First-principles data

crystal; method; Ru-C distance to the leaving ligand in the reactant [Å]; total Wiberg-Mayer bond order to the leaving ligand; relaxed force constant of the bond that breaks [N/m]; Bader charge on the leaving ligand in the reactant [e]; electronic dissociation energy to unrelaxed fragments [kJ/mol]
gas-phase reaction Ru(CO)4(NH3) → Ru(CO)3(NH3) + CO; PBE0-D3(BJ); 1.936; 0.83; 225; -0.25; 184